Calculated properties

1. HfTiGe2O8 (P2), neutral O vacancy (site 3 of 4), 24-atom cell, from the pure elements: SCAN+rVV10 (remark: doubtful: it includes the strain energy of another functional's geometry) formation energy 4.49 eV
2. rhombohedral NbBSe (R-3m, No. 166), neutral B vacancy defect, 24-atom cell, from the pure elements: LAK (remark: doubtful: it includes the strain energy of another functional's geometry) formation energy 2.32 eV